Calculated properties

near-interface C dangling bond with three Si back-bonds at SiO2 on both polar faces of 4H-SiC, in model 3, 0.8 Å into the 4H-SiC from interface 2, the C face, (000-1), of 4H-SiC against SiO2, total charge 0, reaction: C• + H2 → C-H + H | LC-ωPBE (remark: one path at one site in one model; the same calculation in HSE06 missed its lab check) | initial-state energy on the reaction path, measured from the bare neutral dangling bond and isolated H2: 0.26 eV | ETS − E(DB⁰) − E(H2, gas): 0.93 eV | final-state energy relative to the isolated neutral dangling bond and gas-phase H2: 0.23 eV | ΔE_rxn (separated reactants → separated products): 0.07 eV
near-interface Si dangling bond with three N back-bonds at Si3N4 on both polar faces of GaN, 5.1 Å into the amorphous Si3N4 from interface 2, the N face, (000-1), of GaN against Si3N4, total charge 0, reaction: Si• + H2 → Si-H + H | HSE (remark: one path at one site in one model; not checked against measurements) | initial-state energy on the reaction path, measured from the bare neutral dangling bond and isolated H2: 0.41 eV | ETS − E(DB⁰) − E(H2, gas): 0.86 eV | final-state energy relative to the isolated neutral dangling bond and gas-phase H2: 0.72 eV | ΔE_rxn (separated reactants → separated products): 0.53 eV